formula & space group & case & method & remark & result \\
\hline
KMgPO4 & P21 & - & DFT-r2SCAN & - & formation energy -2.72 eV per atom \\
Ba$_{3}$FeMo$_{2}$O$_{9}$ & P4/mmm, No. 123 & wavelength: 555, thickness: 200 & DFT-r2SCAN & - & redness a* -2; yellowness b* -22; chroma C* 22; share of sunlight that a flat surface absorbs 60 %; transmittance of daylight through a film 200 nm thick 33 %; width of the hyperbolic range of photon energy 0.25 eV \\
Zr$_{4}$O$_{5}$N & P$\bar{4}$2m, No. 111 & - & DFT-r2SCAN & - & formation energy -3.10 eV per atom \\
Cu$_{2}$HgSiSe$_{4}$ & Pmn2$_{1}$, No. 31 & - & DFT-r2SCAN & - & magnetic moment 0.00 μB per atom \\
CaLaAg$_{2}$O$_{4}$ & P4/mmm, No. 123 & - & r2SCAN, from the optical spectrum & - & plasma energy of the free electrons 3.79 eV \\
Pb$_{4}$Sn$_{2}$Ta$_{2}$O$_{13}$ & Imm2, No. 44 & - & DFT-HSE06 & - & calculated least direct gap 3.02 eV \\
Y$_{3}$RhO & I4/mcm, No. 140 & - & DFT-r2SCAN & - & formation energy -1.57 eV per atom \\
LiGaGe2N4 & I-42m & temperature: 300 & Boltzmann equation in PET-MAD, on a structure that the potential relaxed and DFT didn't & - & mean lattice thermal conductivity at 300 K by the Boltzmann equation in a learned potential 72.73 W/(m K); lattice thermal conductivity in its best direction at 300 K by the Boltzmann equation in a learned potential 74.41 W/(m K); lattice thermal conductivity in its worst direction at 300 K by the Boltzmann equation in a learned potential 69.38 W/(m K); ratio of the best direction's lattice thermal conductivity to the worst's at 300 K by the Boltzmann equation in a learned potential 1.07; mean lattice thermal conductivity with one isotope of each element at 300 K by the Boltzmann equation in a learned potential 82.60 W/(m K); mean width of the phonons, as a share of their frequency, at 300 K by the Boltzmann equation in a learned potential 0.32 % \\
CaDy$_{16}$HfSe$_{8}$S$_{19}$ & Cm, No. 8 & gap: G0W0, wavelength: 589, thickness: 500 & r2SCAN with independent particles and G0W0's gap & - & spread of the onset of absorption between polarisations 1.13 eV; absorption coefficient at 589 nm 0.10 per μm; limiting solar efficiency of a film 500 nm thick 8.1 %; electronic permittivity by independent particles 5.37 \\
La4Sn5Ge2 & P2/m & - & DFT-r2SCAN & - & density 6.85 g/cm³; energy above competing phases 6 meV/atom; cohesive energy 4.38 eV/atom; states at Fermi level 0.39 per eV per atom \\
NdBiTeO$_{6}$ & P2$_{1}$2$_{1}$2$_{1}$, No. 19 & - & DFT-r2SCAN & 4f moments left out & magnetic moment 0.00 μB per atom \\
Mo2Si2P5 & R3m & - & r2SCAN+D4 & - & bulk modulus 66 GPa \\